crystal; space group; case; theory; remark; surface formation energy [J m⁻²]
Ti3SnO8 (010) surface; Cmmm, orthorhombic; -; r2SCAN; -; 0.7
InGa2N3; Cm; (111) surface; r²SCAN+rVV10; -; 1.8
Zr2Ga3 (111) surface; Fdd2, orthorhombic; -; r2SCAN; -; 1.8
V-phase Sc2AlSi2 (210) surface; -; -; r2SCAN; -; 1.4
Hf2Ti3BN4 (301) surface; C2/m, monoclinic; -; r2SCAN; -; 1.5
Fe13Ge3 (211) surface; Pm-3m, cubic; -; r2SCAN; -; 2.1
Bi2SeS2; R-3m; (0001) surface; r²SCAN+D4; -; 0.1
TlLaF4 (001) surface; P4/mmm, tetragonal; -; r2SCAN; may be polar; 1.0
Heusler Cu2HfAl (110) surface; Fm-3m, cubic; -; r2SCAN; -; 1.9
BaTaO3 (100) surface; Pm-3m, cubic; -; r2SCAN; -; 1.3
MnFeGa (210) surface; Pnma, orthorhombic; -; r2SCAN; -; 1.7
In5P3S3; Cm; (101) surface; r²SCAN+rVV10; -; 0.8
CaZn2P2 (10-11) surface; P-3m1, trigonal; -; r2SCAN; -; 0.6
Zr2Nb2C3 (101) surface; C2/m, monoclinic; -; r2SCAN; -; 2.1
SrGa2Si2O8; Pnma; (010) surface; r2SCAN; -; 1.0
YCu2Ge2 (116) surface; I4/mmm, tetragonal; -; r2SCAN; -; 1.2